First-principles data

Calculations on the (101) face of palladium sulfide (Pd3S) (Cmcm) with r2SCAN meta-GGA yield a surface energy σ of 1.1 J/m². With DFT (PBEsol), we obtain for the (111) face of cubic double perovskite Ba2MgWO6 a surface energy σ of 1.2 J/m². Calculations on the (11-20) surface of Zn2Ga2O5 (P63/mmc) with r2SCAN meta-GGA yield a surface energy σ of 1.1 J/m². With r2SCAN meta-GGA, we obtain for the (150) surface of Ba2MgAsP (Cmc21) a surface energy σ of 0.7 J/m². Calculations on the (20-21) face of KPd3Hg2 intermetallic (P6/mmm) with r2SCAN meta-GGA yield a surface energy σ of 0.8 J/m². Calculations on the (21-30) face of C40 VSi2 (P6_422) with r2SCAN meta-GGA yield a surface energy σ of 2.3 J/m². Calculations on the (110) surface of LiGe2As3 (Cc) with r²SCAN+rVV10 (remark: may be polar) yield a surface energy σ of 0.7 J/m². Calculations on the (011) face of K3Au5Pb intermetallic (Imma) with r2SCAN meta-GGA yield a surface energy σ of 0.5 J/m². With r2SCAN meta-GGA, we obtain for the (110) face of CsCl-type HfRu a surface energy σ of 2.5 J/m². With r2SCAN meta-GGA, we obtain for the (210) face of manganese carbide (Mn4C) (Pm-3m) a surface energy σ of 2.1 J/m². With r2SCAN meta-GGA, we obtain for the (201) face of Pd6CuSn2 intermetallic (P4_2/mnm) a surface energy σ of 1.4 J/m². With r2SCAN meta-GGA, we obtain for the (10-17) face of titanium vanadium carbide (Ti2V2C3) (R-3m) a surface energy σ of 2.1 J/m². Calculations on the (102) surface of TmFe3Si2 (Pmmn) with r2SCAN meta-GGA yield a surface energy σ of 1.9 J/m². Calculations on the (310) face of titanium cobalt germanide (Ti4Co4Ge7) (I4/mmm) (spin-restricted) with r2SCAN meta-GGA yield a surface energy σ of 1.7 J/m². Calculations on the (011) face of monoclinic CuNb2O6 (P2_1/c) with r2SCAN meta-GGA yield a surface energy σ of 0.9 J/m². With r2SCAN meta-GGA, we obtain for the (100) face of B20 MnGe a surface energy σ of 1.0 J/m². Calculations on the (021) face of ZnGa intermetallic (Cmcm) with r2SCAN meta-GGA yield a surface energy σ of 0.5 J/m². Calculations on the (111) surface of HfSi (Cmcm) with r2SCAN meta-GGA yield a surface energy σ of 1.6 J/m². With r2SCAN meta-GGA, we obtain for the (01-12) surface of Ag24OS7F8 (R3) a surface energy σ of 0.3 J/m². Calculations on the (013) face of rubidium chromium oxide (Rb2CrO4) (Pnma) (spin-restricted) with r²SCAN+rVV10 yield a surface energy σ of 0.4 J/m². Calculations on the (116) surface of Ge2SiSe6 (I-42d) with r²SCAN+rVV10 (remark: may be polar) yield a surface energy σ of 0.6 J/m². With r2SCAN meta-GGA, we obtain for the (11-20) surface of Ga(IO3)3 (P63) (remark: perhaps lowered by a distortion) a surface energy σ of 0.5 J/m². Calculations on the (116) surface of Ni3Pt4Ga (I4/mmm) with r2SCAN meta-GGA yield a surface energy σ of 1.8 J/m². Calculations on the (101) face of titanium germanide (Ti2Ge) (Pnma) with r2SCAN meta-GGA yield a surface energy σ of 1.9 J/m². With r²SCAN+rVV10, we obtain for the (001) face of copper tin arsenide (CuSn2As3) (Cc) a surface energy σ of 0.8 J/m². With r2SCAN meta-GGA, we obtain for the (100) face of radium titanium oxide (RaTi2O5) (Pnma) a surface energy σ of 0.8 J/m². Calculations on the (131) face of TiAl2 intermetallic (Cmmm) with r2SCAN meta-GGA yield a surface energy σ of 1.6 J/m². Calculations on the (110) face of denningite-type CuMnTe4O10 with r²SCAN+U yield a surface energy σ of 0.5 J/m². Calculations on the (111) face of cerium boride (CeB6) (Pm-3m) with r2SCAN meta-GGA yield a surface energy σ of 1.6 J/m². With r2SCAN meta-GGA, we obtain for the (010) face of Pd7In5 intermetallic (C2/m) a surface energy σ of 1.0 J/m². Calculations on the (110) surface of TaNb2B4 (Immm) with DFT (PBEsol) yield a surface energy σ of 3.2 J/m². With r2SCAN meta-GGA, we obtain for the (100) face of TiCoNi2 intermetallic (Amm2) a surface energy σ of 2.4 J/m².